DFT results

When a single N-for-O substitution in an amorphous InGaZnO4 model obtained by cooling at 3 K ps⁻¹ (O site, originally CN = 3 with r(O–In) = 2.06, 2.09, 2.10 Å) is calculated with HISS (remark: a learned potential made the glass; not checked against measurements, and a related check on crystals missed; a single hole may be bound too weakly; one site in one model), the transition level below conduction band (+1/0) is 1.79 eV, the transition level below conduction band (0/-1) is 0.58 eV, the transition level above valence band (+1/0) is 1.77 eV and the transition level above valence band (0/-1) is 2.98 eV.